## Si3GeN4SeO [P1], P1 order with 42% unlike pairs
RPBE results
remark: doubtful: it includes the strain energy of another functional's geometry
energy measured from that of the P1 ordering with an unlike-pair fraction of 46%: 29.91 meV atom⁻¹